DFT results

MgCl2(10-14) slab, ligand transfer Cl* + Htfac → tfac* + HCl (tfac = trifluoroacetylacetonate), which hands tfac to a top Mg atom (originally bonded to 5 Cl), 1.56 nm² cell; r2SCAN+rVV10; d_O-Mg (new bond, product): 2.17 angstrom